| crystal | symmetry | system | functional | remark | result |
|---|---|---|---|---|---|
| Sr6SnPbO2 | P4/mmm, tetragonal | P4/mmm configuration, 67% heteroatomic pairs | optB88-vdW | doubtful: it includes the strain energy of another functional's geometry | energy relative to the Fm-3m order -0.148 meV/atom |
| MgZnO2 | P-6m2 | -1% biaxial strain in the (10-10) plane | DFT-LDA | - | volume 10.7 Å³ per atom |